Computed values

Q: What does r2SCAN give for W replacing Nb in Nb$_2$CIn MAX phase (space group P6$_3$/mmc, no. 194) (1 of 16 replaced)?
A: The cell length a is 3.177 Å, the c lattice constant is 14.40 Å, the avg. dopant–NN distance (3 neighbors) is 2.135 Å and the relative change in volume per atom is -0.676 %.

Q: What does r2SCAN give for B replacing Zn (site 3 of 5) in 15R-ZnS (space group R3m, no. 160) (doped with 20% boron) (remark: doubtful: the moment doesn't fit the electron count, so bands are partly filled on this k-mesh)?
A: The total spin magnetic moment of the cell is 0.625 μ_B and the maximum local spin moment is 0.268 μ_B.

Q: What does r2SCAN give for Ac$_4$O$_4$Br$_3$Cl (space group I4mm, no. 107)?
A: The direction-averaged optical dielectric constant is 3.984, the long-wavelength refractive index n$_∞$ averaged over polarisation directions is 1.996 and the linear birefringence (e-ray index minus o-ray index) is -0.038.

Q: What does PBEsol give for N replacing O in anti-CdCl2-type Cs$_2$O (space group R$\bar{3}$m, no. 166) (doped with 8.33% nitrogen)?
A: The total spin magnetic moment of the cell is 0.999 μ_B and the maximum local spin moment is 0.595 μ_B.

Q: What does PBE give for a neutral vacant Ge site (site 6 of 6) in Ge$_6$Si (space group C2/m, no. 12) (56 atoms/cell)?
A: The computed E$_{LUMO}$ − E$_{HOMO}$ is 0.000 eV.

Q: What does PBEsol give for a neutral O self-interstitial in β-MnO$_2$ (space group P4$_2$/mnm, no. 136) (24 atoms/cell)?
A: The density of electronic states g(E) within roughly 0.4 eV on either side of the Fermi level is 0.327 states/eV per atom, the total spin magnetic moment of the cell is 0.004 μ_B and the maximum local spin moment is 2.071 μ_B.

Task: estimate the vdW-DF-cx result for HfTiS$_2$Se$_2$ (space group P$\bar{3}$m1, no. 164).
Answer: density of electronic states g(E) within roughly 0.4 eV on either side of the Fermi level 0.224 states/eV per atom

Task: estimate the LDA (VWN) result for a sheet of r-BN (space group R3m) (3 layers).
Answer: directional harmonic mean hole mass ⟨1/m$_h$*⟩⁻¹ 1.121 m0

Q: What does PBE+D3 give for a sheet of BiSbSeTe2 (space group R3m) (1 layer) (remark: doubtful)?
A: The VBM depth below vacuum is 5.15 eV.

Task: estimate the r2SCAN result for Be$_3$ZnS$_2$Te$_2$(11$\bar{2}$0) (space group R3m, no. 160) (film thickness 5.8 Å).
Answer: VBM depth below vacuum 5.86 eV

Q: What does PBEsol give for ZrTiSi$_2$(100) (space group Pmn2$_1$, no. 31) (film thickness 3.7 Å) (remark: doubtful: it includes the strain energy of another functional's geometry)?
A: The surface energy σ is 2.20 J/m^2.

Q: What does PBE0@PBE give for Ga$_4$AlAs$_5$(100) (space group I$\bar{4}$, no. 82) (film thickness 18.2 Å)?
A: The electron affinity (EA) is 3.10 eV.

Q: What does PBE give for TiNbSi$_4$(010) (space group Amm2, no. 38) (film thickness 3.5 Å)?
A: The vacuum work function is 4.62 eV.

Task: estimate the r2SCAN result for W replacing Ta (next to 3 Ag, 3 Cu and 6 Ta) in Ta$_2$AgCu$_3$ (space group P3m1, no. 156) (doped with 12.5% tungsten).
Answer: cell length a 2.769 Å, c lattice constant 13.51 Å, avg. dopant–NN distance (12 neighbors) 2.817 Å and relative change in volume per atom -0.821 %

Q: What does LDA give for NiAl$_2$(100) (space group C2/m, no. 12) (film thickness 18.9 Å) (remark: doubtful: it includes the strain energy of another functional's geometry)?
A: The surface energy σ is 1.82 J/m^2.

Q: What does PBE+D3(BJ) give for a neutral vacant Sr site (next to 1 S and 5 Se) in Sr$_2$SeS (space group P4/nmm, no. 129) (32 atoms/cell) (remark: doubtful: the moment doesn't fit the electron count, so bands are partly filled on this k-mesh)?
A: The total spin magnetic moment of the cell is 1.551 μ_B and the maximum local spin moment is 0.661 μ_B.